DFT results

## orthorhombic KNbO$_3$, applied [001]–[100] shear of +2.25%
vdW-DF3-opt2 results
computed smallest direct gap: 2.905 eV

## BeCdO2 [Pmc21]
HSE results
volume: 10.7 Å³ per atom

## orthorhombic ordered Al$_{0.8}$Ga$_{0.2}$N [#71]
AM05 results
volume: 8.5 Å³ per atom

## corundum-type In2O3 [R-3c], -1.5% biaxial strain in the (11-20) plane
DD-RSH-CAM+SOC results
computed band gap: 3.88 eV
measured: unstrained In2O3 (corundum (α), R-3c): optical gap = 3.7 eV